Simulation summary

When a Ga atom (neighbours O at 1.80, 1.81 and 1.82 Å; nearest metal Zn at 2.96 Å; 1.92 Å from the defect) at an O vacancy (charge +1; the missing O was bonded to 2 In, 1 Ga and 1 Zn; nearest metals Zn at 1.7 Å, Ga at 1.9 Å, In at 2.3 Å, In at 2.7 Å and Zn at 3.8 Å) in amorphous InGaZnO4 of low density (5.53 g/cm³) is calculated with HSE06 on r2SCAN geometries (remark: a learned potential made the glass; this form is never the stable one in HSE06), the s-projected atomic spin population (PAW sphere) is 0.011 electrons, the atomic p spin population (PAW sphere) is 0.034 electrons and the d-orbital spin population in the atom's PAW sphere is 0.015 electrons.